Calculated properties

formula; case; method; remark; Cl 2p3/2 BE (vs. E_vac of the adsorbate-free surface, one-point calibration to experiment) [eV]
α-cristobalite SiO2(101) with 2.4 OSiMe3 and 2.4 OH per nm²; "Cl atom (bonded to Nb; Cl-Nb 2.32 Å; one of 4 alike) of intact adsorbed NbCl5, coverage 0.61 per nm²"; PBEsol ΔSCF on r²SCAN+rVV10 geometries; "its lab check passed, but had no case like this; one of several forms of this termination"; 203.82